Simulation summary

r2SCAN+rVV10 with HSE06 band edges gives the Re_Mo defect in MoSeS [P-3m1, trigonal] (in the growth that favours it most) a formation energy with Fermi level at valence band top (charge +1) of 0.13 eV, a formation energy with Fermi level at valence band top (charge 0) of 1.00 eV and a formation energy with Fermi level at valence band top (charge -1) of 2.27 eV.
r2SCAN gives BaAg(100) surface [Pnma, orthorhombic] (Ag termination above Ba) a tensile surface stress averaged over directions of 0.0 N/m.
r2SCAN+rVV10 with HSE06 band edges gives the Cr_Ti defect in Ba3TiS5 [I4/mcm, tetragonal] a zero phonon line (hole capture at charge -1) of 1.35 eV, a relaxation energy (hole capture at charge -1) of 0.51 eV, a mean phonon energy (hole capture at charge -1) of 33 meV, a lower bound on the Huang Rhys factor (hole capture at charge -1) of 15.8, a classical barrier to nonradiative capture (hole capture at charge -1) of 0.34 eV and an emission peak if radiative (hole capture at charge -1) of 0.84 eV.
HSE06 predicts that the H_i defect in Ba4Zr3O10 [I4/mmm, tetragonal] has a transition level above valence band (+1/-1) of 3.34 eV and a transition level below conduction band (+1/-1) of 1.35 eV.
DD-RSH-CAM gives the Ge_P defect in GeAs2-type SiP2 (site 4h at 0.11 0.61 0.5) a transition level above valence band (+1/0) of 0.34 eV, a transition level below conduction band (+1/0) of 1.61 eV, a transition level above valence band (0/-1) of 0.99 eV and a transition level below conduction band (0/-1) of 0.96 eV.
r2SCAN predicts that the (001) surface of Sr2MgReO6 [I4/m] (ending in MgReO4 over Sr2O2 and, on the other side, ending in Sr2O2 over MgReO4) has a mean surface energy of 1.32 J/m² and a mean tensile surface stress averaged over directions of 1.6 N/m.
r2SCAN gives Ba2UO2(PO4)2(001) surface [P-1, triclinic] (P termination above O) a filled surface states above valence top of 0.40 eV and a tensile surface stress averaged over directions of 0.4 N/m.
r2SCAN gives Zr6NiBi2(10-10) surface [P-62m, hexagonal] (Zr termination above Bi) a work function of 3.9 eV.
r2SCAN gives Cu3Au-type Pd3Sn(111) surface (Pd3Sn termination above Pd3Sn) a surface energy of 1.3 J/m².
r2SCAN+rVV10 with HSE06 band edges predicts that Fe on Zn's site in ZnIn2Te3Se [P1] (in the growth that favours it most) (remark: further charges may be stable) has a formation energy with Fermi level in mid gap of 0.28 eV.
r2SCAN with HSE06 band edges gives N vacancy in MgZn2N2 [P-3m1] (remark: further charges may be stable) a transition level above valence band (+1/0) of 1.45 eV and a transition level below conduction band (+1/0) of 0.00 eV.
HSE06 predicts that a substitutionally disordered alloy of Mo(S1−xTex)2 (x = 0.6335) [P63/mmc, hexagonal] has a calculated band gap of 1.3 eV.
r2SCAN with HSE06 band edges gives interstitial N in Sr3BN3 [P4/mmm] a unpaired electrons (charge 0) of 1 and a unpaired electrons (charge -1) of 0.00.
r2SCAN predicts that Co7Al12(010) surface [P-1, triclinic] (half a layer of CoAl2 termination above CoAl) has a tensile surface stress averaged over directions of 1.2 N/m.
r2SCAN predicts that ordered Ge0.5Si0.5S2(110) surface [I-4, tetragonal] (half a layer of Ge termination above S, from the bulk band edges) has an ionization potential of 6.8 eV.
r2SCAN with HSE06 band edges predicts that the Hf_Y defect in β-YF3 has a transition level above valence band (+1/0) of 7.93 eV, a transition level below conduction band (+1/0) of 2.33 eV, a transition level above valence band (-2/-3) of 9.89 eV and a transition level below conduction band (-2/-3) of 0.36 eV.